formula & symmetry & case & method & remark & result \\
\hline
IrSi & Pnma & S trapped at a vacancy of Ir, S next to 4 Si and 1 Ir & RPBE on rescaled r2SCAN geometries & not checked against measurements & ZPE-uncorrected E$_{bind}$(S_i–vacancy) with attraction taken as positive 2.21 eV; zero-point-corrected vacancy binding energy E$_{bind}$ of interstitial S (ZPE from r2SCAN, positive when binding is favorable) 2.24 eV \\
PtAl2 & Fm-3m & S trapped at a vacancy of Al, S next to 4 Pt and 6 Al & r2SCAN & not checked against measurements; the lowest interstitial has a host atom off its site, which may take a high barrier to reach; in the undisturbed crystal it would dissolve less, bind to vacancies much more strongly and perhaps move faster & ZPE-uncorrected E$_{bind}$(S_i–vacancy) with attraction taken as positive 0.70 eV; binding energy E$_b$ between the vacancy and the S interstitial (zero-point vibrations included, positive if binding is favourable) 0.70 eV \\